First-principles data

[DFT (PBEsol)] F₂NiPd (112̄0) (R3̄m), 4.3 Å slab: largest atomic spin magnetic moment = 1.496 μ_B
[DFT (PBEsol)] Li2UN2 (P-3m1), P substituting for N, 1 in 18: ΔE_sub = 1.84 eV
[hybrid DFT (HSE06)] Ir₂MgZn₆ (112̄0) (R3̄m), 3.6 Å slab (remark: doubtful: it includes the strain energy of another functional's geometry): surface energy per unit area = 1.09 J/m^2
[DFT (r2SCAN)] CoPd₂Pt₂ (I4/mmm): density of states N(E) averaged over approximately EF ± 0.2 eV = 0.946 states/eV per atom, electron spin polarization in an energy window around EF = -41.55 %, largest atomic spin magnetic moment = 2.262 μ_B
[HISS] Ir₂Pt (0001) (P3̄m1), 13.4 Å slab (remark: doubtful: it includes the strain energy of another functional's geometry): surface energy per unit area = 3.33 J/m^2
[hybrid DFT (HSE06)] La2MoO6 (P21/c): cell length a = 5.577 Å, b lattice parameter = 6.203 Å, unit cell dimension c = 9.212 Å
[DFT (r2SCAN)] ordered Mg₀.₂₅Hg₀.₂₅Zn₀.₅S (112̄0) (R3m), 7.8 Å slab: surface energy per unit area = 0.41 J/m^2
[DFT (PBEsol)] 3R-AgInO₂, substitutional Cr on the Ag site, 7.69% Cr-doped (remark: doubtful: the moment doesn't fit the electron count, so bands are partly filled on this k-mesh): net spin magnetization integrated over the cell = 4.75 μ_B, largest atomic spin magnetic moment = 3.209 μ_B